DFT results

Within r2SCAN+rVV10, the MoN(0001)/w-GaN(0001)/MoN(0001) junction in short circuit with N termination of both electrodes (8 cation planes thick, NiAs-type MoN strained to fit the film, abrupt single-domain model) (remark: not checked against measurements; an electrode reconstructed; carriers spilled into the film in r2SCAN+rVV10, so barriers and fields reflect a pinned band edge, not the interface) is found to have an out-of-plane internal field E_int in the film (positive if parallel to the polarization) of 13.1 MV/cm.
An O atom (bonded to 4 Zn; 3.64 Å from the defect) at an O vacancy holding one H (charge +1; as H on metal; the missing O was bonded to 1 Ga and 2 Zn; nearest metals Zn at 1.9 Å, Ga at 1.9 Å, Zn at 2.3 Å, Zn at 3.5 Å and In at 3.6 Å) in amorphous mixed oxide of indium, gallium and zinc in the atomic proportions 1:1:4 was studied in LAK on r2SCAN geometries (remark: such values missed their lab check; a learned potential made the glass; the sign means little, as η is near 1), where its nuclear quadrupole coupling constant C_Q of ¹⁷O equals -2.06 MHz.
the reaction RuF2* → RuF* + F* on Al-terminated RuAl(100) was studied in optB88-vdW//rev-vdW-DF2 (remark: the same calculation in rev-vdW-DF2 missed its lab check; the barrier may be too low, as DFT didn't follow the whole path; an earlier saddle may be higher), where its Ea from the adsorbed reactant equals 0.17 eV.
Within transition-state theory on r2SCAN+rVV10, the reaction [C4H9O3P]H* + Hf(MeCp)2Me(OMe) → [C4H9O3P]Hf(MeCp)2(OMe)* + CH4 (Hf(MeCp)2Me(OMe) = methoxo(methyl)bis(methylcyclopentadienyl)hafnium) at a full inhibitor layer of butylphosphonic acid (bound by BuPO3H2 + OH* → PC4H10O3* + H2O; 3.3 per nm²), less one molecule per cell, on a-HfO2 with a surface OH coverage of 6.7 per nm² (1.19 nm² cell, gas at 10 Pa) (remark: not checked against measurements; an unconfirmed saddle; one patch of a glass that a learned potential made; with estimated vibrations) is found to have a log10(r_net / s⁻¹) per site at 150 °C, competing reactions neglected of -0.9, a log10(r_net / s⁻¹) per site at 250 °C, competing reactions neglected of -1.0 and a log10(r_net / s⁻¹) per site at 350 °C, competing reactions neglected of -1.0.